{"compound": "In-doped ZnTe (F-43m, 5.6×10²⁰ cm⁻³, 3.12% of Zn sites substituted)", "system": "ordered neutral dopants, r2SCAN+rVV10 lattice parameters of the pristine host, spin-orbit coupling neglected", "method": "TASK on r2SCAN geometries", "remark": "not checked against measurements", "calculated band centre of the majority-spin In s impurity band in the band gap above the VBM [eV]": 1.97, "calculated lowest energy of the majority-spin In s-like state in the forbidden gap, measured from the valence-band maximum [eV]": 1.71, "calculated E_top of the majority-spin In s gap level − E_VBM [eV]": 2.04, "occupation of the majority-spin In s level in the band gap [%]": 100, "share on In of the majority-spin In s level in the gap [%]": 28}